- MoO2 in Fm-3m: r²SCAN+U specific heat c_v at 298 K 0.411 J g⁻¹ K⁻¹
- triclinic ruthenium tetraphosphide: r2SCAN static dielectric constant κ 19.0